Computed values

[DFT-PBE] ScAl2As3 [P-6m2]: DOS near EF (about ±0.2 eV) = 0.229 states/eV per atom
[AM05] MgAgCu [Imma]: DOS near EF (about ±0.2 eV) = 0.390 states/eV per atom
[DFT-PBE] PtPdCo2Si4 [Pm]: DOS near EF (about ±0.2 eV) = 0.293 states/eV per atom
[LAK] MoP [P63/mmc]: DOS near EF (about ±0.2 eV) = 0.380 states/eV per atom
[rSCAN] δ-NbN: DOS near EF (about ±0.2 eV) = 0.454 states/eV per atom
[LDA (VWN)] WNbCN [R3m]: DOS near EF (about ±0.2 eV) = 0.367 states/eV per atom, average Fermi velocity = 6.038 10⁵ m/s
[DFT (LDA)] Ge5C3 [P3m1], at 4 GPa: DOS near EF (about ±0.2 eV) = 0.307 states/eV per atom
[PBEsol+D3(BJ)] CuSn3O4 [P4mm], +1.6% biaxial strain in the (001) plane, other dimensions held: DOS near EF (about ±0.2 eV) = 0.228 states/eV per atom